Simulation summary

When cleavage on the (100) plane of Pb in Fm-3m, No. 225 (split where the atomic layer spacing is 2.50 Å) is calculated with PBEsol on rescaled r²SCAN geometries (remark: not checked against measurements), the Griffith work of fracture after relaxation in a 1×1 in-plane cell (both fracture surfaces together) is 0.906 J/m2, the unrelaxed cleavage energy (total for both faces) is 0.952 J/m2 and the maximum traction under rigid separation (estimated at the r2SCAN peak-traction opening) is 5.52 GPa.
We ran PBE0-D3(BJ)//ωB97X-D3(BJ) on the product complex (PC) for the ligand exchange Ta(CH<sub>3</sub>)<sub>2</sub>Br<sub>3</sub>(g) + Al(CH<sub>3</sub>)<sub>3</sub>(g) → Ta(CH<sub>3</sub>)<sub>3</sub>Br<sub>2</sub>(g) + Al(CH<sub>3</sub>)<sub>2</sub>Br(g) (spin-zero state) (remark: not checked against measurements) and found that its enthalpy relative to the separated reactants at 298 K is -69.0 kJ mol⁻¹.
When an ordered monolayer of the sulfonic acid C6H6O3S (R-SO3H → RSO3* + H*, R = phenyl, H* on a surface anion) on rutile SnO<sub>2</sub>, clean (110) surface (areal density 4.66 nm⁻², 2-molecule supercell) is calculated with rev-vdW-DF2 (remark: sensitive to the slab's thickness; not every molecule is bonded to the surface), the average number of bonds anchoring the adsorbate to the surface is 1 per molecule and the average O–Sn bond length (molecule–surface) is 2.17 Å.
We ran optB88-vdW//rev-vdW-DF2 on SiIOC(CH<sub>3</sub>)(CHC(CH<sub>3</sub>)(O))* → SiOC(CH<sub>3</sub>)(CHC(CH<sub>3</sub>)(O))* + I* on Co/Si-terminated CoSi<sub>2</sub>(110) (remark: the same calculation in rev-vdW-DF2 missed its lab check; DFT didn't follow the whole path) and found that its forward activation barrier from the adsorbed reactant is 0.35 eV.
When *Ru(CH<sub>2</sub>CHCHCH<sub>2</sub>)(CO)<sub>3</sub> → *Ru(CH<sub>2</sub>CHCHCH)(CO)<sub>3</sub> + *H on Ru(0001) predosed with hydrogen to 10.1 atoms nm⁻² (A = 1.59 nm²) is calculated with RPBE//rev-vdW-DF2 (remark: a ligand is bound by another atom than usual; the search may have missed a lower arrangement of the layer), the forward activation barrier from the adsorbed reactant is 0.65 eV.
We ran r²SCAN with HSE06 band edges on an interstitial Pt atom in ZnSe (remark: a lower state may be missing; spin-orbit coupling matters here, and is left out; less sure for a partly filled d or f shell; the host's gap may be too narrow) and found that its (+1/0) charge transition level above the VBM is 0.62 eV and its (+1/0) charge transition level below the CBM is 1.80 eV.
When Si<sub>2</sub>H<sub>6</sub>* → SiH<sub>3</sub>SiH<sub>2</sub>* + H* on Cl-precovered Co/Si-terminated CoSi(100) (8.5 Cl/nm²) (A = 1.17 nm²) is calculated with harmonic transition-state theory on optB88-vdW//rev-vdW-DF2 (remark: the same calculation in rev-vdW-DF2 missed its lab check on clean surfaces' barriers; the layer rearranges into a higher form than its reference, and a lower one may exist), the log₁₀ of the reaction probability per gas-surface collision at 300 °C, without blocking by the layer is -14.6.
We ran r²SCAN-D4//ωB97X-D3(BJ) on the gas-phase dissociative electron attachment e⁻ + CoEt(CO)4 → Co(CO)4⁻ + C2H5 (remark: not checked against measurements; the double hybrid and the other functionals disagree) and found that its thermochemical threshold at 0 K is -1.50 eV.
We ran HSE06 on r²SCAN geometries on an O atom (bonded to 3 In at 2.03 to 2.10 Å) in a-InZnO (In:Zn = 5:1) (quenched, defect-free, sample ID 3) (remark: such values missed their lab check; a learned potential made the glass) and found that its ¹⁷O quadrupolar coupling constant C_Q is 4.88 MHz.
We ran r²SCAN+rVV10 on the removal of one surface atom as SiI3(g) on initially bare Si(100), with buckled dimers (p(2×2)), after adsorbing 13.5 I per nm² (1.18 nm² cell) (remark: not checked against measurements; a rebuilt layer, which a real surface needn't reach; an upper bound) and found that its lowest removal energy found among the sites, with any ligands supplied by the surface is 1.21 eV.
When a Zn atom (bonded to 4 O; 3.12 Å from the defect) at interstitial H (charge -1; as a hydroxyl; nearest metals Ga at 2.4 Å, Zn at 2.5 Å, Zn at 2.5 Å, Ga at 2.8 Å and Ga at 3.0 Å) in a-GaZnO (Ga:Zn = 1:1) is calculated with r²SCAN (remark: such values missed their lab check; a learned potential made the glass; metals trap two of the electrons), the ⁶⁷Zn NQCC (C_Q) is 26.2 MHz and the EFG tensor asymmetry is 0.71.
When the nearest metal to an H on metal at an O vacancy holding one H (charge -1; with two electrons trapped on metals) in amorphous mixed oxide of indium, gallium and zinc in the atomic proportions 1:3:6 is calculated with HSE06 ΔSCF on r²SCAN geometries (remark: not checked against measurements; a learned potential made the glass; some sites may ionize in a larger cell; some sites include a lasting rearrangement of the glass; most sites are probably less stable than at charge +1), the dispersion (1 s.d.) of zinc 2p core-level shifts among the 16 such sites occupied by zinc is 0.25 eV.
When aqueous Si-Si bond oxidation by H<sub>2</sub>O<sub>2</sub> with added NH<sub>3</sub> in the Si(SiH<sub>3</sub>)<sub>2</sub>F-SiH<sub>3</sub> cluster used to model silicon (+3 explicit H2O, [preassociated etchant] = 1 M, stepwise oxidation) is calculated with PBE0-D3(BJ)/SMD//B3LYP-D4 (remark: this method missed its lab check; in ωB97M-V/SMD it lies below a neighboring minimum, so is no barrier from that side), the free energy of TS1 (Si–O formation with H transfer) relative to the isolated reactants at 25 °C is 27.9 kJ mol⁻¹.
When vanadium on the Ge site in rutile GeO<sub>2</sub> (lowest-energy structure taken separately for each charge) is calculated with HSE06 (remark: not checked against measurements), the shift of the defect formation energy on -1.5% hydrostatic volume change, q = +1, Fermi level pinned at the valence band maximum is 29 meV, the shift of the defect formation energy on +1.5% hydrostatic volume change, q = +1, Fermi level pinned at the valence band maximum is -36 meV, the strain-induced shift in formation energy under -2% in-plane biaxial strain on (001), q = +1, E<sub>F</sub> = E<sub>VBM</sub> is 67 meV, the strain-induced shift in formation energy under +2% in-plane biaxial strain on (001), q = +1, E<sub>F</sub> = E<sub>VBM</sub> is -132 meV, the ΔE^f (q = +1, E<sub>F</sub> = E<sub>v</sub>, σ ∥ [100], ε = -1%) is 5 meV and the ΔE^f (q = +1, E<sub>F</sub> = E<sub>v</sub>, σ ∥ [100], ε = +1%) is -20 meV.
We ran HSE06 on r²SCAN geometries on the 96 O atoms in a-GaZnO (Ga:Zn = 2:1) (quenched, defect-free, sample ID 6) (remark: such values missed their lab check; a learned potential made the glass) and found that its mean abs(C_Q) of O-17 over all sites is 4.97 MHz, its mean absolute ¹⁷O C_Q of the 80 OM3 sites (M = metal) is 5.34 MHz and its mean absolute ¹⁷O C_Q of the 14 OM4 sites (M = metal) is 2.90 MHz.
We ran GGA-PBEsol on the band of the O-H stretch of hydrogen-bonded OH bonded to Hf and Si (one mode per cell) at the reacting site before the step O-HfCl3* + H2O2 → O-HfCl2(OOH)* + HCl (earlier: HfCl4 binds at O-H and loses Cl as HCl) on OH-terminated α-cristobalite SiO<sub>2</sub>(101) with 4.9 single Si-OH groups per nm² (simulation cell of 1.6 nm²) (remark: not checked against measurements) and found that its per-cell infrared absorption intensity for light polarized normal to the surface is 2.2 km/mol.
We ran LAK on r²SCAN geometries on a Ga atom (bonded to 5 O; 3.89 Å from the defect) at interstitial H (charge +1; as a hydroxyl; nearest metals Ga at 2.4 Å, Ga at 2.6 Å, In at 2.7 Å, Ga at 2.8 Å and Ga at 3.0 Å) in amorphous mixed oxide of indium, gallium and zinc in the atomic proportions 2:3:1 (remark: such values missed their lab check; a learned potential made the glass) and found that its NQCC C_Q for Ga-71 is 11.5 MHz.
When In on Al's site in PtAl2 in Fm-3m is calculated with r²SCAN, the partial charge on indium from Bader analysis is 0.57 e, the In site moment, m(In) is 0 μ_B, the relaxation volume is 7.3 Å³, the shortest In-Pt interatomic distance is 2.67 Å and the shortest In-Al interatomic distance is 2.98 Å.
We ran rev-vdW-DF2 on an ordered monolayer of the carboxylic acid C8H8O2 (R-COOH → RCOO* + H*, R = benzyl, H* on a surface anion) on bare monoclinic HfO2(-111) (4.58 molecules per nm², 2 per cell) (remark: this kind of calculation missed its lab check; such tilts were far too large) and found that its average chain tilt angle with respect to the surface normal is 35.5 °.
When an In atom (bonded to 5 O at 2.06 to 2.30 Å) in amorphous mixed oxide of indium, gallium and zinc in the atomic proportions 1:1:2 (quenched, defect-free, sample ID 7) is calculated with HSE06 on r²SCAN geometries (remark: such values missed their lab check, which had only other elements; a learned potential made the glass), the C_Q (e²qQ/h) of ¹¹⁵In is 342 MHz.
We ran RPBE//r²SCAN+rVV10 on the reaction WCl5 → WCl4* + Cl* (dissociative adsorption) on Nb(110) clean surface (surface supercell of 1.23 nm²) (remark: not checked against measurements) and found that its adsorption energy before reaction (negative if bound) is -4.90 eV.
We ran HSE06 on r²SCAN geometries on a Ga atom (bonded to 5 O at 1.81 to 2.11 Å) in a-GaZnO (Ga:Zn = 5:1) (quenched, defect-free, sample ID 8) (remark: such values missed their lab check; a learned potential made the glass) and found that its NQCC C_Q for Ga-71 is -21.1 MHz.
When an O atom (bonded to 4 Ga; to 3 Ga without the defect; 4.00 Å from the defect) at an O vacancy with one H 3.2 Å away (charge -1; as H on metal; the missing O was bonded to 3 Ga; the metals nearest to the vacant site are Ga at 1.6 Å, In at 1.8 Å, Ga at 2.1 Å, Ga at 3.1 Å and Ga at 3.4 Å) in amorphous In-Ga oxide (In:Ga = 1:5) is calculated with r²SCAN (remark: such values missed their lab check; a learned potential made the glass; metals trap two of the electrons, and in HSE06 such forms are almost never as stable as charge +1; the sign means little, as η is near 1), the ¹⁷O quadrupolar coupling constant C_Q is 1.50 MHz and the EFG tensor asymmetry is 0.94.
We ran rev-vdW-DF2 on the reaction CH3CH(CH3)NCHCH3* → CH3CH(CH3)NCCH3* + H* on Al/Cu-terminated η2-CuAl(001) (axes b < c < a) and found that its C-H bond length in the transition state (breaking bond) is 1.59 Å, its magnitude of the imaginary frequency at the transition state in the rigid-slab approximation is 702 1/cm, its Q<sub>ads</sub>^TS (Bader, net) is -1.53 e and its ZPVE correction to the forward barrier height is -0.15 eV.